Calculated properties

Calculations on InPd2Zr in P6_3/mmc, hexagonal with r²SCAN+rVV10 yield a DOS within ~0.2 eV of EF of 0.582 states/eV per atom.